BaSiF6 (R-3m, rhombohedral) by r2SCAN => total magnetic moment per atom 0.00 μB/atom
CsDySe2 (P63/mmc, hexagonal) by HSE06 (remark: 4f levels left out) => calculated energy band gap 2.60 eV
Mn2Be12C7 (R-3, rhombohedral) by r2SCAN => calculated density 3.15 g/cm³, formation energy with respect to competing phases 191 meV atom⁻¹, crystal binding energy relative to isolated atoms 5.08 eV per atom
BaCdO2 (Pnma, orthorhombic) by r2SCAN+rVV10 => total magnetic moment per atom 0.00 μB/atom
LiCu2VO4 (Pc, monoclinic) by DD-r2SCANH with spin-orbit coupling => DD-r²SCANH direct–fundamental gap difference E_g,dir − E_g 0.16 eV
CaF2·5H2O (C2) by r2SCAN+D3 => calculated density 1.74 g/cm³, formation energy with respect to competing phases 26 meV atom⁻¹
Na4LiF5 (Imm2, orthorhombic) by r2SCAN => calculated density 2.82 g/cm³, formation energy with respect to competing phases 29 meV atom⁻¹, crystal binding energy relative to isolated atoms 3.99 eV per atom
KBaCoF6 (F-43m, cubic) by r2SCAN+U => E_form -3.11 eV per atom